Simulation summary

clean (111) surface of iridium, surface Ir atom (bonded to 9 Ir, and to W of the adsorbate; 0.2 Å above the adsorbate-free surface's top heavy atom; one of 2 alike) beside the adsorbed product of the step WCl4* → WCl3* + Cl* (earlier: WCl5 dissociates at its bond to Cl), at a coverage of 0.98/nm²; r2SCAN ΔSCF on r2SCAN+rVV10 geometries (remark: its lab check passed, but had no case like this; the product may have lower forms); Ir 4f7/2 core-level binding energy relative to EF (calibrated against one experimental peak): 60.69 eV; Ir 4f7/2 relative binding energy (substrate line set to zero): -0.12 eV; initial-state contribution to the Ir 4f7/2 core-level shift relative to the substrate peak: -0.31 eV; final-state contribution to the Ir 4f7/2 core-level shift relative to the substrate peak: 0.19 eV